Simulation summary

IrRh3Al12 (Imm2) / r2SCAN / average distance from Rh to its 11 nearest neighbors 2.655 angstrom